## AgSbS16F6 in C2/c
rVV10 results
remark: doubtful
me*: 2.61 m_e

## monoclinic TaNbO5 in #6, (001)-plane biaxial strain: +2.4%
r2SCAN results
remark: doubtful
me*: 0.48 m_e

## monoclinic CdAsP in #5
LDA results
me*: 0.26 m_e

## Ge3Si3N8 in R3, -1.5% uniaxial strain along [0001]
GLLB-SC results
me*: 0.36 m_e

## WO3 in P21/c
r²SCAN+rVV10 results
me*: 0.67 m_e

## trigonal Ga3B5N7P in #156
SG4 results
remark: doubtful: the gap is so narrow that the bands may be inverted
me*: 0.88 m_e

## orthorhombic HfTi3O8 in #71, [100] axis strained by +1.6%, remaining dimensions unchanged
r2SCAN results
remark: doubtful
me*: 1.12 m_e

## ScAgSe2 in C2/m
mTASK results
me*: 0.89 m_e

## trigonal RbKGeF6 in #149
PBEsol results
me*: 0.65 m_e

## orthorhombic CF3I in #64, at a pressure of 0.5 GPa
rVV10 results
remark: doubtful: the result may have an error that comes from the set-up or the analysis
me*: 7.80 m_e

## tetragonal RbCuGe2 in #131
PBEsol results
remark: doubtful: it relaxed to a cell whose proportions differ from the given one's by over 8%
me*: 0.09 m_e

## rhombohedral Zn3InBiSe6 in #146, in the unit cell of Zn3TlInSe6
vdW-DF2 results
me*: 0.20 m_e

## monoclinic K2HgSe2 in #12
HSE06 results
me*: 0.38 m_e

## rhombohedral WMoO6 in #160, (0001)-plane biaxial strain: -1%
HSE06 results
me*: 0.79 m_e

## triclinic C18H18Br2N2O2 in #2, at a pressure of 1 GPa
HSE06+D3(BJ) results
remark: doubtful
me*: 2.39 m_e

## monoclinic Mg2HgZnTe4 in #6
PBEsol results
me*: 0.07 m_e

## beta-SnSe in #63, +3% biaxial strain parallel to (001), zero out-of-plane strain
AK13 results
me*: 0.28 m_e

## orthorhombic Cu3AgTiTe4 in #23, (001)-plane biaxial strain: -2.4%
PBEsol results
me*: 0.80 m_e

## cubic RbKCu2H4 in #216
PBEsol results
me*: 0.23 m_e

## InVO4-V, (001)-plane biaxial strain: +2.4%
PBEsol results
me*: 1.75 m_e

## Ca2Pd2TeSeO12 in C2
LDA results
me*: 2.89 m_e

## zircon-type HfSiO4, uniaxial [110] strain of +1.5%
r2SCAN results
remark: doubtful
me*: 1.73 m_e

## PbHg4SeTe4 in Imm2
HSE06 results
me*: 0.28 m_e

## C2H4S2 in Pna21, +2.25% shear strain between [010] and [100]
PBEsol+D3(BJ) results
remark: doubtful: the cell may not be fully relaxed
me*: 2.43 m_e

## orthorhombic Al2PAs in #31, uniaxial [010] strain of +1.2%
vdW-DF-cx results
me*: 0.31 m_e

## ordered inverse spinel Zn2TiO4, (001)-plane biaxial strain: +0.75%
PBEsol results
me*: 1.48 m_e

## Ni2CrTaO6 in R3
HSE06 results
remark: doubtful
me*: 1.21 m_e

## rhombohedral Zn3Hg2STe4 in #160
HISS results
me*: 0.12 m_e

## rhombohedral K3RbCdP2 in #160
rSCAN results
me*: 0.28 m_e

## monoclinic C6Br6 in #14, (100)-plane biaxial strain: +0.75%
r²SCAN+D3(BJ) results
me*: 0.62 m_e

## orthorhombic BaGa2Se4 in #66, (010)-plane biaxial strain: +0.75%
PBEsol results
me*: 0.36 m_e

## rhombohedral Zn2SSe in #160, at a pressure of 1.5 GPa
r2SCAN results
me*: 0.17 m_e